Q: What does r2SCAN give for HfAg$_2$In in P2/m, #10 (remark: doubtful)?
A: The E$_{form}$ is 0.0 eV atom⁻¹.

Q: What does MACE-MPA-0 (machine-learned potential) give for Sc$_4$AgZn in P4/mmm, #123?
A: The E$_{form}$ is -0.2 eV atom⁻¹.

Q: What does HSE06 give for BiSAt in P2$_1$/m, #11?
A: The E$_{form}$ is -0.6 eV atom⁻¹.

Q: What does PET-MAD-S 1.6 (machine-learned potential) give for LaAl$_2$B$_2$ in P$\bar{3}$m1, #164?
A: The E$_{form}$ is -0.2 eV atom⁻¹.